Computed values

Crystal	Space group	System	Functional	Result
Cr₃Sn₂Se₈	C2/m	-	PBEsol	D(E) averaged from about 0.4 eV below to about 0.4 eV above EF 0.430 states/eV per atom; near-EF spin polarization 32.93 %; highest spin magnetic moment among all atomic sites 2.624 Bohr magnetons
VTe₂	P6₃mc	-	rev-vdW-DF2	D(E) averaged from about 0.2 eV below to about 0.2 eV above EF 0.661 states/eV per atom; near-EF spin polarization -0.65 %; highest spin magnetic moment among all atomic sites 0.799 Bohr magnetons
In₂Co	Fddd	uniaxial [001] strain of +0.75%	r2SCAN	E_strained − E_unstrained 0.427 meV/atom; axial stress under uniaxial loading (tensile positive) 1.103 GPa
InAl₅As₃Bi₃	P3m1	-	r2SCAN	cell volume per atom 28.3 Å^3/atom
La2ScFeO6	P-6m2	-	SevenNet-0 (machine-learned potential)	lowest q = 0 optical phonon frequency ν_opt (minus sign if imaginary) 56.57 cm-1
C₁₆H₂₄I₄CuN₂	C2	-	r2SCAN+D3(BJ)	cell volume per atom 12.3 Å^3/atom
Mg3ZnSTeSe2	Amm2	on the lattice of Cd3ZnSTeSe2	PBEsol	average electron effective mass 0.16 mₑ
CuAgNa₂Te₂	P6̄m2	-	mBEEF	average electron effective mass 0.08 mₑ